Simulation summary

LDA gives Y<sub>4</sub>SnPTe<sub>2</sub> (space group No. 74) (C2/m-ordered, unlike-pair fraction 46%) (remark: doubtful: it includes the strain energy of another functional's geometry) an enthalpy of formation of -1.35 eV/atom.
HLE16 gives the cesium thallium chloride Cs<sub>2</sub>TlCl<sub>5</sub> (space group No. 107) (-0.75% strain applied along the [110] axis) a direction-averaged hole mass m<sub>h</sub> (harmonic mean) of 3.536 m₀.